Calculated properties

Compound  Space group  Case  Theory  Remark  Result
TaTiCo4Al2  P4/mmm  1 + 1 superlattice  r²SCAN  doubtful  maximum atom-resolved spin moment 1.304 Bohr magnetons
InGaSeTe  -  2D form, two layers, turned 180°, Se over a hollow  PBE+D3(BJ)  -  binding energy per unit area between the two layers 0.309 J/m2
InGaS2  -  sheet, two layers, turned 180°, S over S  r²SCAN+D3(BJ)  doubtful  ionization energy 6.04 eV
Tl2O  -  2D form, two layers, turned 180°, Tl over Tl  PBE+D3(BJ)  -  ionization energy 4.50 eV
AgYTe2  I-42d  -  LDA  -  CBM effective mass 0.98 m0
CsSnI2Br  Pmmm  -  PET-OMat-S (machine-learned potential)  -  formation energy per atom -1.14 eV per atom
FeCoNi  I4mm  -  MACE-MPA-0 (machine-learned potential)  -  formation energy per atom -0.01 eV per atom
Sc2Ta2AuAg  Cm  -  GGA-PBE  -  density 10.86 g/cm3; mean NN distance 2.951 Å; unit-cell parameter a 12.74 Å; unit-cell parameter b 3.064 Å; c 6.104 Å; β (conventional cell) 103.8 °